Simulation summary

hexagonal TbBeP (P63/mmc), (10-12) slab by r²SCAN -> surface energy 1.34 J/m2
CdZn3O4 (Pmn21), (210) surface by r2SCAN+rVV10 -> surface energy 1.20 J/m2
La10Cu7O22 (Cmmm), (010) surface by r2SCAN+U+rVV10 -> surface energy 0.55 J/m2
Ti3Cr3O (Fd-3m), (111) surface, no spin by r²SCAN -> surface energy 2.42 J/m2
tetragonal Ta3Re4Al (I4/mmm), (103) slab by r²SCAN -> surface energy 3.48 J/m2
tetragonal FeAu (P4/nmm), (102) slab by r²SCAN -> surface energy 1.46 J/m2
HfGe2Se2 (P4/nmm), (001) surface by r2SCAN+rVV10 -> surface energy 0.20 J/m2
cubic Gd2Zr2O7 (gadolinium zirconate) (Fd-3m), (111) slab by r²SCAN -> surface energy 1.01 J/m2
tetragonal MnNi3Pt4 (I4/mmm), (101) slab by r²SCAN -> surface energy 1.75 J/m2
ThTe3 (P21/m), (001) surface by r2SCAN+rVV10 -> surface energy 0.15 J/m2
TaPt2 (Cmcm), (010) surface by r²SCAN -> surface energy 2.47 J/m2
hexagonal Sc3Ni7B2 (P63/mmc), (11-23) slab, without spin polarization by GGA-PBEsol -> surface energy 2.35 J/m2